crystal  case  functional  remark  ionization potential (IP) [eV]
MgZnAsCl  freestanding sheet, +1% biaxial strain in its plane  PBE+U  doubtful  4.94